DFT results

HSE06 gives NaLiGe4O9 [Pca21] a calculated least direct gap of 4.81 eV, a calculated band gap with spin-orbit coupling of 4.81 eV, a density of 4.40 g/cm³ and an energy above competing phases of -6 meV/atom.